Computed values

PBEsol gives the Σ5 (310)[001] symmetric tilt coincidence-site-lattice boundary in CsCl-type RuAl with Sn occupying the Ru site (Γ = 1/0.84 atoms/nm²) (remark: not checked against measurements) an energy change on moving the solute from a substitutional site in bulk RuAl to the most stable segregation site of -1.07 eV.